Zn_Si at the (131) twin boundary in C54 TiSi2, substituting on the most open Si site, one solute atom per 0.73 nm², with a the shortest axis and c the longest by DFT (r2SCAN) (remark: not checked against measurements) -> segregation energy relative to a substitutional site in bulk TiSi2 (negative = favorable segregation) -0.48 eV